r2SCAN meta-GGA gives NiSrSi (P4/nmm) (-0.5% biaxial strain in the (001) plane) a lowest optical phonon at the zone centre (negative if imaginary) of 84.79 cm⁻¹. vdW-DF3-opt2 predicts that CaN2Cl2 (C2/m) (+2.4% biaxial strain in the (001) plane) has a volume of 25.8 Å³/atom. r2SCAN meta-GGA predicts that NiInSn (I4/mmm) has a volume of 19.4 Å³/atom. PET-OMat-S (machine-learned potential) predicts that IrPt2Ge (Fmmm) has a shear modulus (Hill average) of 21.69 GPa, a Young's modulus (Hill average) of 62.99 GPa, a Poisson's ratio (Hill average) of 0.452, a longitudinal speed of sound in a polycrystal of 3.730 km/s, a transverse speed of sound in a polycrystal of 1.104 km/s and an elastic Debye temperature of 151.0 K. r2SCAN meta-GGA predicts that AlTa3C2 (P63/mmc) has a lowest optical phonon at the zone centre (negative if imaginary) of 50.19 cm⁻¹. DFT (PBEsol) gives Zn3STe2 (Cmc21) a hole mass (harmonic mean over directions) of 0.312 m_e, a shear modulus (Hill average) of 26.79 GPa, a Young's modulus (Hill average) of 69.62 GPa, a Poisson's ratio (Hill average) of 0.299 and a longitudinal speed of sound in a polycrystal of 4.153 km/s. r2SCAN meta-GGA gives GaZnMg2Ba (I4mm) a volume of 25.9 Å³/atom. r2SCAN meta-GGA predicts that NbAlBa2O6 (Fm-3m) has an energy of formation of -3.28 eV/atom. MS-PBEl predicts that ZnAgLiGeTe4 (I-4) has a calculated band gap of 0.33 eV. DFT (PBEsol) predicts that InAlMgSe4 (Imma) (remark: doubtful) has a mean electronic relative permittivity of 7.644 and a long-wavelength refractive index (mean over directions) of 2.765. r2SCAN meta-GGA predicts that Cu2Ti (Cmcm) has a lattice constant a of 7.917 Å, a lattice constant b of 4.524 Å, a lattice constant c of 4.376 Å, a density of 7.415 g/cm³ and a mean distance to the nearest neighbour of 2.561 Å. rev-vdW-DF2 predicts that PbLi2GeS4 (I-42m) has a volume of 21.5 Å³/atom. HSE06 hybrid DFT predicts that B2Al2NAs3 (C2) has a mean distance from As to its 2 nearest neighbours of 2.129 Å. mTASK gives Sn2HfS6 (R-3) a hole mass (harmonic mean over directions) of 0.899 m_e. DFT-LDA gives V2NiPt2Pd (Pmm2) a density of states within about 0.4 eV of the Fermi level of 0.815 states/eV per atom. BEEF-vdW predicts that Sc2As (P4/nmm) has a calculated band gap of 0.00 eV. r2SCAN meta-GGA predicts that Sn2AlLa (P-3m1) has a volume of 28.5 Å³/atom. HSE06 hybrid DFT predicts that anatase (TiO2) (+1.6% uniaxial strain along [001]) has a calculated smallest direct gap of 4.054 eV, an energy relative to the unstrained cell of 1.022 meV/atom and a uniaxial stress, positive in tension of 2.048 GPa. Experiment gives unstrained TiO2 (anatase, I41/amd) a smallest direct gap of 3.5 eV. PET-OMAD-S+D3(BJ) (machine-learned potential) predicts that Cu2Al2SSe3 (C2) has a lowest optical phonon at the zone centre (negative if imaginary) of 52.50 cm⁻¹. HSE12s gives NbMo6 (R-3m) a volume of 15.6 Å³/atom. PET-OMAD-S (machine-learned potential) predicts that Ag2Se (Cmcm) has an energy relative to the P212121 structure of 27.17 meV/atom. r2SCAN meta-GGA gives Mn2MgSe2Te (Imm2) (on the lattice of MgZn2Se2Te) a largest spin moment on one atom of 4.448 μB. SevenNet-0 (machine-learned potential) predicts that Sn2Au2CuAg3 (Amm2) has a lowest optical phonon at the zone centre (negative if imaginary) of 11.02 cm⁻¹. HSE06 hybrid DFT gives W2IrRh (Pmm2) an energy of formation of -0.27 eV/atom.